Calculated properties

r2SCAN + Landauer transport run on Al at the (114)[1-10] Σ9 STGB of bcc W, substituting for W, 2.35 solute atoms per nm² (remark: this method missed its lab check on pure metals' clean boundaries; the functionals differ widely on the added resistance; may not be converged) finished: specific resistance added to the clean boundary's = 0.1 fΩ m², specific resistance = 1.42 fΩ m², mean electron reflection probability = 55.3 %, Landauer conductance per area = 0.3888 ×10¹⁵ S/m²
harmonic transition-state theory on RPBE//rev-vdW-DF2 run on reaction MoH2(EtCp)2* → MoH(EtCp)2* + H* on Mo(110) precovered with 1.7 (EtCp) per nm², 1.75 nm² cell (remark: may be too fast, as any rise to the separated fragments isn't counted) finished: log10 of the reaction probability per collision from the gas (300 °C, if the layer doesn't block it) = -2.2
ωB97M-V//ωB97X-D3(BJ) run on gaseous Zr(NCO)(NMe2)2, name: bis(dimethylamido)(isocyanato)zirconium (remark: not checked against measurements) finished: adiabatic electron affinity = 0.48 eV
HISS run on β-silicon nitride, Ti_Si–H_i pair, net spin 1 μB at charge 0 and 0 μB at charge -1, in a metastable form at charge 0 finished: mass-weighted displacement ΔQ between the charge states (0/-1) = 3.40 amu^½ Å, largest displacement of an atom between the charge states (0/-1) = 1.17 Å
PBEsol ΔSCF on r2SCAN+rVV10 geometries run on bare monoclinic ZrO2(-111), O atom (in C3H5O2; bonded to C, and to Zr of the surface; one of 2 alike) of reacted EtCOOH (split into C3H5O2 (on Zr) and H (on O)), coverage 0.75 per nm² (remark: its lab check passed, but had no case like this; other products may be lower) finished: core-level O 1s binding energy (from the vacuum level of the adsorbate-free surface, calibrated to one measured line) = 536.98 eV, core-level O 1s binding-energy shift (relative to the substrate's own line) = 1.64 eV
r2SCAN run on hydrogen interstitial near the interface between orthorhombic Hf0.5Zr0.5O2(100) and amorphous SiO2, 1.8 Å into the amorphous SiO2 from interface 1, bonded to 1 O at charge +1, bonded to 1 Si at charge -1 (remark: one site in one model; the H stays a proton, with its electrons on the stack's own atoms; its depth differs with its charge; the same calculation in HSE06 missed its lab check) finished: effective correlation energy U (charge 0) = -2.91 eV
r2SCAN+rVV10 with HSE06 band edges run on GaAlSb2 [P-4m2], interstitial C, an ordered alloy, with the pure elements as reservoirs (remark: a lower state may be missing; not checked against measurements) finished: formation energy with Fermi level in mid gap = 3.99 eV, most stable charge with Fermi level in mid gap = 0.00 e
r2SCAN+rVV10 run on MFM capacitor at 0 V (ferroelectric: Pca21 Hf0.5Zr0.5O2 (111), both electrodes: Rh (111)), 6 cation planes thick, ordered alloy, fcc Rh strained to fit the film, abrupt single-domain model, polarization counted from cubic fluorite, with 1 O added for each outermost cation at its top interface, polarized away from the top interface, at the interface that the polarization points toward (remark: not checked against measurements) finished: areal density of contacts from the film's Hf to the electrode's Rh = 13.3 per nm², shortest length of contacts from the film's Hf to the electrode's Rh = 2.93 Å, mean length of contacts from the film's Hf to the electrode's Rh = 3.28 Å
RPBE ΔSCF on r2SCAN+rVV10 geometries run on uncovered (110) face of niobium, surface Nb atom (bonded to 10 Nb, and to Cl of the adsorbate; level with the adsorbate-free surface's top heavy atom; one of 7 alike) beside the adsorbed product of the step MoCl5 → MoCl4* + Cl*, coverage 0.81 per nm² (remark: its lab check passed, but had no case like this; the product may have lower forms) finished: core-level Nb 3d5/2 binding energy (from the Fermi level, calibrated to one measured line) = 202.63 eV, core-level Nb 3d5/2 binding-energy shift (relative to the substrate's own line) = 0.37 eV
HSE06 on r2SCAN geometries run on a-InGaZnO (In:Ga:Zn = 1:2:1), H atom (of a hydroxyl; nearest O at 1.017 and 1.51 Å; its O has Ga at 1.85 Å (which has 4 O), Zn at 2.10 Å (4 O), Zn at 2.23 Å (3 O)) at interstitial H (charge -1; as a hydroxyl; nearest metals Ga at 2.2 Å, Zn at 2.4 Å, Zn at 2.5 Å, Ga at 2.5 Å and Zn at 2.6 Å) (remark: such values missed their lab check, which had only other elements; a learned potential made the glass; metals trap two of the electrons, and in HSE06 such forms are almost never as stable as charge +1; includes a lasting rearrangement of the glass) finished: quadrupole coupling C_Q of ²H = 0.151 MHz, field-gradient asymmetry η = 0.12
r2SCAN+rVV10 run on P [Cmce], cleavage on the (010) plane, black-phosphorus-type structure, axes a < c < b, cut between atomic planes 3.22 Å apart finished: rigid separation energy (at a rigid opening of 1.05 Å) = 0.186 J/m², rigid separation energy (at a rigid opening of 1.4 Å) = 0.246 J/m², rigid separation energy (at a rigid opening of 1.9 Å) = 0.308 J/m², rigid separation energy (at a rigid opening of 2.6 Å) = 0.360 J/m², rigid separation energy (at a rigid opening of 3.6 Å) = 0.396 J/m², rigid separation energy (rigidly separated, far apart) = 0.446 J/m²
r2SCAN+rVV10//rev-vdW-DF2 run on reaction Ru(C6H6)(chd)* → Ru(chd)* + C6H6* on Ru(10-15) precovered with 5.9 O per nm², 1.69 nm² cell, chd: 1,3-cyclohexadiene (remark: the same calculation in rev-vdW-DF2 missed its lab check on clean surfaces' barriers; the layer rearranges into a higher form than its reference, and a lower one may exist; an adsorbate's ring lies on the surface, and has nearly left its metal; the search may have missed a lower arrangement of the layer) finished: activation barrier from the adsorbed reactant = 0.35 eV